First-principles data

Li<sub>4</sub>Ge<sub>5</sub>O<sub>12</sub> (space group P-1, no. 2)
functional: r2SCAN
shear elastic modulus: 61 GPa
Young's modulus E: 147 GPa

Ba2Bi2O5 (space group P21/c)
functional: r2SCAN
shear elastic modulus: 25 GPa
Young's modulus E: 64 GPa

Nb<sub>2</sub>Co (space group I4/mcm, no. 140)
functional: r2SCAN
shear elastic modulus: 67 GPa
Young's modulus E: 182 GPa

K2In2Te3 (space group C2/m)
functional: r2SCAN+rVV10
shear elastic modulus: 12 GPa
Young's modulus E: 30 GPa

Ba3Pd2Bi3 (space group Cmcm)
functional: r2SCAN+rVV10
shear elastic modulus: 23 GPa
Young's modulus E: 60 GPa

Sr<sub>2</sub>RhO<sub>4</sub> (space group I4<sub>1</sub>/acd, no. 142)
functional: r2SCAN
shear elastic modulus: 59 GPa
Young's modulus E: 153 GPa

FeZrCl<sub>6</sub> (space group P-31c, no. 163)
functional: r2SCAN+rVV10
shear elastic modulus: 10 GPa
Young's modulus E: 26 GPa

In<sub>2</sub>WO<sub>6</sub> (space group P2<sub>1</sub>2<sub>1</sub>2<sub>1</sub>, no. 19)
functional: r2SCAN
shear elastic modulus: 62 GPa
Young's modulus E: 164 GPa

Pt2HfSi (space group Pnma)
functional: r2SCAN
shear elastic modulus: 71 GPa
Young's modulus E: 192 GPa

WGe2 (space group Pnma)
functional: r2SCAN
shear elastic modulus: 130 GPa
Young's modulus E: 316 GPa

Ti<sub>5</sub>TaC<sub>5</sub> (space group C2/m, no. 12)
functional: r2SCAN
shear elastic modulus: 173 GPa
Young's modulus E: 418 GPa

La<sub>5</sub>BiAs<sub>4</sub> (space group R-3m, no. 166)
functional: r2SCAN+rVV10
shear elastic modulus: 40 GPa
Young's modulus E: 100 GPa